Computed values

Within HISS, ScMgAl in Imma is found to have a bulk elastic modulus of 69 GPa. monoclinic Pt8IrCo3 in #12 was studied in DFT-PBEsol, where its bulk elastic modulus equals 275 GPa. WNiPt3 in Cm was studied in DFT-PBEsol, where its bulk elastic modulus equals 296 GPa. monoclinic AuAgNi2 in #10 was studied in DFT-PBEsol, where its bulk elastic modulus equals 177 GPa. monoclinic FeMn3B4 in #6 was studied in PET-OMat-S (machine-learned potential), where its bulk elastic modulus equals 235 GPa. Within DFT-r2SCAN, Pt2Mo-type Ni2Mo in #71 is found to have a bulk elastic modulus of 254 GPa. Within SevenNet-l3i5 (machine-learned potential), cubic Cu4TiMg in #216 is found to have a bulk elastic modulus of 119 GPa. Within DFT (LDA), Rb3AgI2 in Immm is found to have a bulk elastic modulus of 13 GPa. orthorhombic Cu4CoFeTa2 in #65 was studied in PET-OMat-S (machine-learned potential), where its bulk elastic modulus equals 188 GPa. Within DFT-PBEsol, orthorhombic Ga2InZnBa in #44 is found to have a bulk elastic modulus of 51 GPa. Within DFT-PBEsol, trigonal Ir6CoFe2 in #162 is found to have a bulk elastic modulus of 312 GPa. hexagonal PdVGe in #189 was studied in MACE-MPA-0 (machine-learned potential) (remark: not the ground state; doubtful: it relaxed to a cell whose proportions differ from the given one's by over 8%), where its bulk elastic modulus equals 150 GPa. monoclinic Zn3HgMgS3Te2 in #8 was studied in MACE-MPA-0+D3(BJ) (machine-learned potential), where its bulk elastic modulus equals 54 GPa. Within DFT (LDA), cubic BiSnAu in #216 is found to have a bulk elastic modulus of 82 GPa. tetragonal Pd2CaSrSi2 in #99 was studied in DFT-HSE06, where its bulk elastic modulus equals 57 GPa. Within DFT-PBEsol, tetragonal Mo4W2TaHf in #123 is found to have a bulk elastic modulus of 255 GPa. tetragonal Zn2LaSb in #123 was studied in DFT-HSE06, where its bulk elastic modulus equals 53 GPa. AgNa2LaI6 in R3 was studied in SevenNet-l3i5+D3(BJ) (machine-learned potential), where its bulk elastic modulus equals 21 GPa. cubic PtMgTe in #216 was studied in PET-MAD-S 1.6 (machine-learned potential), where its bulk elastic modulus equals 91 GPa. tetragonal ordered Cd0.8Hg0.2Te in #119 was studied in DFT-PBEsol, where its bulk elastic modulus equals 41 GPa. Within DFT-PBEsol, monoclinic Ga2AlZr6C3 in #12 is found to have a bulk elastic modulus of 131 GPa. monoclinic W2SrO6 in #12 was studied in HISS+SOC, where its bulk elastic modulus equals 118 GPa. Within DFT-PBEsol, FeIrSi8 in Cmmm is found to have a bulk elastic modulus of 158 GPa. Within DFT-PBEsol, monoclinic Ge3P2As in #12 is found to have a bulk elastic modulus of 55 GPa. Within DFT-HSE06, tetragonal Ag4Au in #87 is found to have a bulk elastic modulus of 98 GPa. SrRuIrAs2 in I-4m2 was studied in DFT-PBEsol, where its bulk elastic modulus equals 93 GPa. Within PET-OMat-S (machine-learned potential), rhombohedral ZnCd3MgTe5 in #160 is found to have a bulk elastic modulus of 35 GPa. trigonal SnGaSb in #164 was studied in DFT-PBEsol, where its bulk elastic modulus equals 46 GPa. NaAuPbTe2 in P2/c was studied in PET-MAD-S 1.6 (machine-learned potential), where its bulk elastic modulus equals 26 GPa. orthorhombic In3Mo2Sb in #42 was studied in DFT-PBEsol, where its bulk elastic modulus equals 105 GPa. trigonal B6P2AsSb3 in #156 was studied in SevenNet-l3i5 (machine-learned potential), where its bulk elastic modulus equals 109 GPa. Ca3Zn in P-6m2 was studied in MACE-MPA-0 (machine-learned potential), where its bulk elastic modulus equals 20 GPa.